Calculated properties

Compound & Symmetry & Functional & Volume [Å³/atom] \\
\hline
Hg₅Cu₂Na₄S₈ & C2/m & r2SCAN & 23.2 \\